Calculated properties

| Formula | Space group | System | Theory | Remark | Conduction-band effective mass [m_e] |
|---|---|---|---|---|---|
| Al3 Cl4 O4 V1 | Fmm2 | - | rVV10 | doubtful | 6.65 |
| Cd2 S1 Se3 Zn2 | P3m1 | - | PBEsol | - | 0.09 |
| Au4 K2 Rb2 S1 Se3 | Imm2 | - | r2SCAN | - | 0.41 |
| Ge2 Pb1 Si8 Sn1 | P1 | - | LDA | doubtful: the gap is so narrow that the bands may be inverted | 0.24 |
| Cd2Mn2SeTe3 | P3m1 | - | PBEsol | not the ground state; doubtful: the gap is so narrow that the bands may be inverted | 0.05 |
| Al2 C1 S1 | P$\bar{4}$m2 | - | LDA | - | 0.27 |
| yttrium gallium nitride (Y$_{2}$Ga$_{3}$N$_{5}$) | Imm2 | - | rev-vdW-DF2 | - | 0.91 |
| Mg2Ge2P3As | C2 | - | vdW-DF3-opt1 | doubtful | 0.40 |
| In2 S5 Te1 | P1 | - | WC | doubtful | 0.98 |
| cesium iridium selenide (CsIrSe$_{2}$) | P$\bar{3}$m1 | - | AK13 | - | 0.60 |
| magnesium lead selenide (MgPb$_{2}$Se$_{3}$) | P$\bar{3}$m1 | (0001) biaxial strain, ε = +2.4% | LDA | doubtful: the gap is so narrow that the bands may be inverted | 0.11 |
| Be4 Hg1 Se4 Te1 | Imm2 | - | LAK | doubtful | 0.58 |